At the r2SCAN level, a Zn atom (bonded to 4 O; 3.21 Å from the defect) at interstitial H (charge -1; as H on metal; nearest metals Zn at 1.7 Å, Zn at 1.8 Å, Zn at 2.9 Å, Zn at 2.9 Å and In at 3.1 Å) in amorphous oxide with a metal composition of In:Ga:Zn = 5:1:6 (remark: not checked against measurements; a learned potential made the glass; usually not the lowest form at this charge; without the cell's charged background, about 0.2 eV higher per unit of positive charge; with the core hole its sign may differ) shows a Zn 1s binding energy shift without final-state effects, relative to the Zn average in the defect-free film of -0.09 eV and an initial-state chemical shift of the Zn 1s XPS binding energy from the same atom's defect-free value of -0.06 eV.
According to HSE06 on r2SCAN geometries, interstitial Zn at the As core of the Lomer edge dislocation in GaAs (F-43m) (Burgers vector 1/2⟨110⟩, line along ⟨110⟩, glide plane (001), core structure: 5/7 ring, one defect per 16.0 Å of line) (remark: the same calculation in r2SCAN missed its lab check in Si; may be much too strong, as the cell's other dislocations add to the shear; the crystal between the cell's cores is strongly sheared) has a binding energy to the dislocation (positive = attractive) at a Fermi level 0.28 eV above the VBM of 0.48 eV and a binding energy to the dislocation (positive = attractive) at a Fermi level 0.69 eV above the VBM of 1.30 eV.
According to r2SCAN, the Ru(0001)/β-Si$_{3}$N$_{4}$(0001) CSL heterointerface containing Pd (most stable site, one solute atom per 1.58 nm², matched at 25:3 surface cells, rotated by 30°, Si3N4 strained by 2.6% and 2.6%) (remark: an idealized interface, with no sites tried inside the Si3N4) has a solute-to-nearest-Ru distance for the Pd solute of 2.65 angstrom, a solute-to-nearest-Si distance for the Pd solute of 2.78 angstrom, a solute-to-nearest-N distance for the Pd solute of 2.93 angstrom, a Bader partial charge of the Pd impurity atom of -0.19 e and a Voronoi atomic volume of segregated Pd of 15.5 Å³.
At the detailed balance with unit sticking on RPBE//rev-vdW-DF2 level, the CH$_{3}$Br adsorbate on a Sc/Si-terminated ScSi(010) slab (bulk axes c < a < b) (remark: the same calculation in rev-vdW-DF2 missed its lab check on binding energies) shows a log10 of the rate constant for desorption in s⁻¹ at 200 °C of 13.5, a log10 of the rate constant for desorption in s⁻¹ at 300 °C of 13.7 and a log10 of the rate constant for desorption in s⁻¹ at 400 °C of 13.8.
At the HSE06 ΔSCF on r2SCAN+rVV10 geometries level, a Si atom (bonded to 3 H and Si; one of 2 alike) of intact adsorbed Si2H6 on amorphous HfO2 with 6.7 F per nm² (coverage 0.84 per nm²) (remark: its lab check passed, but had no case like this; one small patch, and a learned potential made the glass; the surface is metastable, as it has a lower form) shows a BE(Si 2p3/2) relative to E$_{vac}$ of the surface prior to adsorption (single-line experimental calibration) of 106.73 eV.
At the rev-vdW-DF2 level, the band of the rock of CH3 bonded to Al and Ru (the lower in wavenumber of 2 such; one mode per cell) at the reacting site after the step AlMe3 → AlMe2* + Me* on Ru(0001) with a (2×2) O adlayer at quarter-monolayer coverage in hcp hollows (1.0 nm² cell) (remark: not checked against measurements; the product may have lower forms) shows an IR intensity per cell with the field normal to the surface of 4.8 km/mol.
At the harmonic transition-state theory on r2SCAN+rVV10//rev-vdW-DF2 level, the reaction SiH$_{2}$Cl$_{2}$* → SiHCl$_{2}$* + H* on Si-terminated CoSi$_{2}$(111) precovered with 4.0 (Cp) per nm² (1.49 nm² cell) (remark: the same calculation in rev-vdW-DF2 missed its lab check on clean surfaces' barriers; the layer has a lower arrangement that the search missed; the layer rearranges into a higher form than its reference, and a lower one may exist) shows a log10 k$_{f}$(200 °C) in s⁻¹ of -0.8, a log10 k$_{f}$(300 °C) in s⁻¹ of 1.2, a log10 k$_{f}$(400 °C) in s⁻¹ of 2.7 and a log10(reaction probability per collision from the gas) at 300 °C, site blocking by the layer ignored of -10.9.
At the r2SCAN level, K on Si's site in Pd2Si (P-62m) (the lowest of the inequivalent sites) (remark: not checked against measurements) shows a dissolution energy of K with elemental bulk K and Si as reference states of 3.35 eV.
At the r2SCAN+rVV10 level, methanol adsorbed on clean NiO(100) (coverage 0.73 per nm², intact) (remark: no Hubbard U) shows a q$_{ads}$ (Bader, net) of 0.03 e, a change in vacuum level on adsorption of -0.38 eV and a modulus of the adsorbate's Hirshfeld-projected spin magnetic moment of 0.03 μB.
According to B3LYP-D4/C-PCM, the first intermediate in the aqueous cleavage of the Si-O bond of SiF3-OSiH3 (a cluster model of SiO2) by NH2OH (by its O) (3 further explicit waters, etchant at 1 mol/L, associative path; at this point: adduct) has a Si–O(leaving group) distance of 1.628 angstrom.
At the optB88-vdW//rev-vdW-DF2 level, cyclo[C(CH$_{3}$)(SiI$_{3}$)CHCHCHCH] adsorbed on Si-terminated ZrSi$_{2}$(021) (axes c < a < b) (remark: the same calculation in rev-vdW-DF2 missed its lab check on binding energies) shows an adsorption free energy in the harmonic approximation at 200 °C and 10 Pa of 0.25 eV, an adsorption free energy in the harmonic approximation at 300 °C and 10 Pa of 0.58 eV and an adsorption free energy in the harmonic approximation at 400 °C and 10 Pa of 0.90 eV.
At the PBEsol at r2SCAN's lattice level, the V$_{\mathrm{O}}$–H$_{\mathrm{i}}$ complex in cubic yttria (charge +1, C1 symmetry) (remark: the H fills the vacancy) shows a mean separation of the defect's hydrogen atom from 3 neighbouring yttrium atoms of 2.381 angstrom.
At the r2SCAN+rVV10 level, W/Cu(100) (single W adatom, 0.25 ML S) (remark: the adatom is metastable, as it's lower once it enters or rearranges the surface; the added element's arrangement is assumed) shows a distance to the closest S atom at the energetically most favorable site of 2.24 angstrom, a height above the topmost atom of the clean surface at the most stable adsorption site of 0.17 angstrom, a Bader charge q in the most favorable site of 1.15 e and an abs(m$_{s}$) of the adatom from Hirshfeld partitioning, lowest-energy adsorption site of 0.00 μB.
At the r2SCAN level, C substituting for Si at the metastable form of the coincidence interface of Si-terminated NiSi2(111) with O-terminated α-quartz SiO2(0001) (one solute atom per 0.88 nm², matched at 7:4 surface cells, rotated by 19.1°, SiO2 strained by 2.4% and 2.4%) (remark: not checked against measurements; an idealized interface, with no sites tried inside the SiO2; the partner has distorted; the clean interface may be only metastable; a lower, rearranged form isn't counted; may depend strongly on the coverage; the conductor would break within itself first; the fracture surfaces are metastable; the bare oxygen-rich face may have a lower form) shows a free-surface segregation energy from its most stable form, off the lattice sites beside an empty Si site, in bulk NiSi2 (negative if bound) (solute on the NiSi2 fracture surface) of -2.83 eV.
At the r2SCAN+rVV10 level, wurtzite Al$_{0.67}$Sc$_{0.33}$N co-doped with Zn (2.08% of cation sites) and Ti (2.08% of cation sites) (stress-free, one quasi-random Al30Sc16TiZnN48 cell, lowest unconstrained path found for polarization reversal in 48 formula units) (remark: not checked against measurements) shows an energy barrier to polarisation reversal, ΔE$_{b}$ of 63.4 meV per formula unit.
At the r2SCAN+rVV10 level, wurtzite GaN co-doped with Mg (16.7% of cation sites) and Zr (16.7% of cation sites) ((0001) film at 0% biaxial strain, one quasi-random Ga32Mg8Zr8N48 cell, uniform polarization reversal through the layered hexagonal structure) shows an average displacement of the anions with respect to the cations of 1.204 angstrom and an effective charge of an anion over its travel of -3.00 e.
According to r2SCAN-D4//ωB97X-D3(BJ), the gas-phase addition Mo((CH3)3CN)2Cl2 + NH3 → Mo((CH3)3CNH)((CH3)3CN)(NH2)Cl2 (remark: not checked against measurements) has an enthalpy barrier at 298 K with respect to the free reactants on the singlet potential energy surface of 70.1 kJ mol⁻¹.
At the PBE0-D3(BJ)/SMD//B3LYP-D4 level, the aqueous cleavage of the Si-H bond of Si(OSiH3)2(SiH3)-H (a cluster model of silicon's native oxide) by acid hydrolysis with H3O⁺ (3 further explicit waters, etchant at 1 mol/L, direct path with no adduct) (remark: this method missed its lab check; the change with temperature is unreliable; probably too high, as the hydronium must stay beside the bond) shows a per-bond log10 TST rate (rate in s⁻¹) for 1 M etchant at T = 80 °C of -5.8 and a per-bond log10 TST rate (rate in s⁻¹) for 1 M etchant at T = 160 °C of -4.1.
At the HSE06 level, substitutional Cl at the O site in a-InGaZnO with In:Ga:Zn = 4:2:3 (remark: a learned potential made the glass; not checked against measurements; some of the neutral vacancies are shallow in r2SCAN, and may ionise in a larger cell) shows a standard deviation over sites of the Fermi level, counted upwards from the conduction band minimum, at which the ion takes two electrons and parts into a neutral O vacancy and a distant ion (charge +1) of 0.17 eV.
At the r2SCAN on HSE06 geometries level, the N$_{\mathrm{O}}$–Sn$_{\mathrm{Ga}}$ complex in monoclinic gallium(III) oxide (charge +1, spin 1/2, on the Ga site with 6 O at a mean 2.00 Å and the O site with 3 Ga at a mean 1.87 Å, about Cs symmetry, nucleus: Ga with 4 O at 1.82 to 1.89 Å, 3.46 Å from the atom with the most spin, mean of 2 alike) (remark: the isotropic part lacks core polarization; in a test radical the isotropic part was over 25% off the all-electron value) shows a gallium-69 contact hyperfine constant of -9.41 MHz and a ⁶⁹Ga anisotropic hyperfine parameter b (A∥ = a + 2b) of 0.39 MHz.
According to LAK on r2SCAN geometries, the F-43m phase of GaSb with Sn-for-Ga substitution at 6.25% of the Ga positions (doping level 1.1×10²¹ cm⁻³) (periodic array of neutral dopants, at the undoped r2SCAN+rVV10 lattice, no spin-orbit coupling) (remark: not checked against measurements) has an E$_{F}$ − E$_{C}$ (rigid-band approximation, undoped host at the same electron concentration) of 0.571 eV and a rigid-band density of states at the Fermi level of the undoped host at the same electron concentration of 6.7e+21 per eV per cm³.
At the RPBE//r2SCAN+rVV10 level, the reaction H* + H* → H2(g) (recombinative desorption) at two top atoms that face each other across a trough (Al-H and N-H) on otherwise uncovered (10-10) surface of AlN (1.23 nm² cell) (remark: r2SCAN+rVV10 missed its lab check on barriers) shows a forward activation energy of 1.11 eV, an activation energy of the reverse reaction starting from the adsorbed products of 0.05 eV and an energetic span δE, max(E$_{j}$ − E$_{i}$) with state j after state i, desorption included of 1.11 eV.
At the PBEsol on HSE06 geometries level, Hf on Zr's site next to interstitial O in monoclinic ZrO2 (P21/c) (charge -1, spin 1/2, about C1 symmetry, nucleus: Hf with 7 O at 2.05 to 2.26 Å, part of the defect, 3.23 Å from the atom with the most spin) (remark: this charge is never the stable one) shows a N↑ − N↓ in the atom's Voronoi cell of -0.003 electrons.
According to HSE06, zinc substituting for aluminum near the interface of amorphous Al$_{2}$O$_{3}$ on amorphous In$_{3}$GaZn$_{2}$O$_{8}$ (0.3 Å into the amorphous In3GaZn2O8 from interface 1, at a site bonded to 5 O) (remark: one site in one model; shallow levels aren't counted) has a stable charge state q at E$_{F}$ = E$_{V}$ (amorphous In$_{3}$GaZn$_{2}$O$_{8}$) of 1 e and a stable charge state at the CBM of amorphous In$_{3}$GaZn$_{2}$O$_{8}$ of -1 e.
According to optB88-vdW//rev-vdW-DF2, the reaction CoCl2* → CoCl* + Cl* on Co/Si-terminated CoSi(100) precovered with 8.5 Cl per nm² (1.17 nm² cell) (remark: the same calculation in rev-vdW-DF2 missed its lab check on clean surfaces' barriers; the barrier may be too high, as the path starts above the reactants' lowest state; the surface itself rearranges; the layer rearranges into a higher form than its reference, and a lower one may exist; only an estimate, as no saddle converged) has a transition-state destabilisation relative to the clean surface, both energies referenced to the gas (positive = less stable) of 3.52 eV.
According to HSE06-D3(BJ)//r2SCAN+rVV10, the reaction Hf(OiPr)* + F* + iPrOH(g) → Hf(OiPr)2* + HF(g) at a top Hf atom (originally bonded to 6 F; already out on the surface, 6.3 Å from its lattice site) on surface-fluorinated monoclinic HfO$_{2}$(-111) (F coverage: 18.3 atoms/nm²) (in a rebuilt form of the surface, 1.31 nm² cell) (remark: not checked against measurements; a state may be metastable; includes a rearrangement of the surface; the surface has many rebuilt forms, and lower ones may exist; the surface is metastable, as it has a lower form) has a ΔE of ligand uptake of -0.30 eV.
According to LAK on r2SCAN geometries, an O atom (bonded to 1 In, 1 Ga and 1 Zn; 3.91 Å from the defect) at an O vacancy holding one H (charge -1; as H on metal; the missing O was bonded to 2 Ga and 2 Zn; nearest metals Ga at 1.6 Å, Zn at 1.7 Å, Zn at 2.0 Å, Ga at 2.5 Å and Zn at 3.4 Å) in a-InGaZnO$_{4}$ (cooling rate 3 K/ps) (remark: such values missed their lab check; a learned potential made the glass; it may ionize in a larger cell; metals trap two of the electrons, and in HSE06 such forms are almost never as stable as charge +1) has a ¹⁷O NMR quadrupolar coupling parameter C_Q of 4.61 MHz.
According to HISS, As on O's site in wurtzite ZnO (P63mc) (net spin 2 μB at charge +1 and 1 μB at charge 0) (remark: the carrier changes its orbital on the way; such barriers missed their lab check, and real ones can be far lower) has an electron capture barrier from Marcus theory (initial charge state +1) of 0.26 eV and an E$_{b}$ (Marcus), hole capture, q = 0 of 0.38 eV.
At the ωB97M-V with measured sublimation enthalpies level, the reaction RhCp(CO)2(g) + 11/8 O2(g) → Rh(s) + 3/4 CpH(g) + 5/4 CO2(g) + 2 CO(g) + 1/4 H2O(g) (remark: this method missed its lab check) shows a ΔH$_{r}$ at 298 K of -5.66 eV.
At the HISS + one-dimensional multiphonon theory with HSE06 coupling level, the S$_{\mathrm{Ge}}$–F$_{\mathrm{i}}$ complex in diamond-cubic germanium (net spin 1 μB at charge 0 and 0 μB at charge -1) (remark: one charge is never the lowest (negative U); it has rearranged away from the named sites; one vibration describes it poorly; such values missed their lab check badly, and real capture can be far faster) shows a direct non-radiative multiphonon capture cross-section for electrons at 300 K, defect initially in charge state 0 of 1.7e-15 cm².
According to PW6B95-D3(BJ)//ωB97X-D3(BJ), Ni(tmeda)Cl$_{2}$ + F → Ni(CH$_{3}$N(CH$_{3}$)CH$_{2}$CHN(CH$_{3}$)CH$_{3}$)Cl$_{2}$ + HF (gas-phase abstraction) (tmeda: tetramethylethylenediamine) (remark: the same calculation in ωB97M-V missed its lab check on transition metals' reaction enthalpies; spin-contaminated) has a reaction enthalpy ΔH$_{r}$ (298 K) of -209.3 kJ mol⁻¹.
At the LAK on r2SCAN geometries level, ZnSe (F-43m) with Cu on 3.12% of the Zn sites (6.9×10²⁰ cm⁻³) (periodic array of neutral dopants, at the undoped r2SCAN lattice, no spin-orbit coupling) (remark: not checked against measurements; its carriers are neither clearly free nor bound; the valence band edge is ill-defined) shows a calculated average energy above E$_{v}$ of the dopant-induced gap band in the minority-spin channel of 0.17 eV, a calculated lowest energy of the in-gap impurity band in the minority-spin channel with respect to the valence band edge of 0.09 eV, a calculated E$_{top}$ − E$_{VBM}$ of the minority-spin in-gap impurity band of 0.27 eV, an in-gap impurity band (IB) occupancy for minority spin of 52 %, a weight of the minority-spin in-gap impurity states on the Cu site of 42 % and a percentage of the dopant-induced minority-spin band in the gap residing on the atoms next to copper of 25 %.